With DFT-HSE06, we obtain for SnPbS4 in I422 (remark: doubtful: it includes the strain energy of another functional's geometry) a mixing enthalpy with respect to I4/mcm PbS2 and I4/mcm SnS2 of 2.416 meV/atom.